DFT results

When an O atom (neighbours Ga at 1.85 Å (which has 4 O), In at 2.07 Å (5 O), Zn at 2.07 Å (5 O)) in a-InGaZnO4 at a low density of 5.24 g/cm³ (defect-free, quenched sample 2) is calculated with r²SCAN ΔSCF (remark: not checked against measurements; a learned potential made the glass), the core-level O 1s binding-energy shift (relative to its element's mean in the defect-free film) is -0.31 eV.